DFT results

| crystal | symmetry | case | functional | remark | result | expt. |
|---|---|---|---|---|---|---|
| MnGeO3 | C2/c | - | r²SCAN+U | - | density 4.89 g/cm³; energy above competing phases -11 meV/atom | MnGeO3 (orthopyroxene (enstatite type), Pbca): density = 4.777 g/cm³ (X-ray lattice constants) |
| Pr2SiO4(CN2) | P-1, No. 2 | - | r²SCAN+rVV10 | 4f moments left out | magnetic moment 0.0 μB per atom | - |
| Cs2Cr3Te6 (131) surface | C2/m, No. 12 | - | r2SCAN | - | work function 4.0 eV | - |
| Y4PtZn | F-43m | - | r2SCAN | - | density 6.62 g/cm³; energy above competing phases 26 meV/atom; cohesive energy 4.55 eV/atom; states at Fermi level 0.80 per eV per atom | - |
| Er2Pd3In | P-3m1, No. 164 | - | phonons alone in r²SCAN, at 300 K | - | mean free path of electrons at 300 K in r2SCAN, with any correction for spin-orbit coupling 4.9 nm; phonon-limited resistivity at 300 K in r2SCAN, with any correction for spin-orbit coupling 32.24 μΩ cm | - |
| orthorhombic CaTiO3 | - | - | r2SCAN | - | electronic permittivity by r2SCAN 5.63 | electronic permittivity = 6.3 (perovskite) |
| LaOS | Cmce | - | an optimally tuned hybrid (PBE-based) | - | tuned share of exact exchange at short range 29.2 %; spread of the Wannier function that it's tuned on 2.25 Å² | - |
| Sb5Se8 | F-43m, No. 216 | - | r²SCAN+rVV10 | - | formation energy -0.2 eV per atom | - |
| Cd3PCl3 | Pm, No. 6 | - | r2SCAN | - | theoretical least direct gap 1.63 eV | - |
| Ti4NbIn3 | I4/mmm, No. 139 | wavelength: 633, thickness: 10 | r²SCAN, from the optical spectrum | - | plasma energy of the free electrons 1.98 eV | - |
| Ca2LaAuF8 | I4/mmm | (110) surface | r2SCAN | - | surface energy 0.5 J/m² | - |
| ordered CuGaTe1.5S0.5 | C2, No. 5 | - | HSE06 | - | formation energy -0.5 eV per atom | - |